crystal  space group  functional  volume [Å³ per atom]
rhombohedral La6N5  R-3m  r²SCAN+rVV10  20.4